DFT results

* Ga2O3 (Ia-3): r²SCAN density 6.27 g/cm³, energy above competing phases 34 meV/atom, cohesive energy 4.89 eV/atom; vs experimental value: Ga2O3 (C2/m): cohesive energy 4.94 eV per atom (heats of formation); Ga2O3 (α (corundum type), R-3c): density 6.4762 g/cm³ (297 K, X-ray density)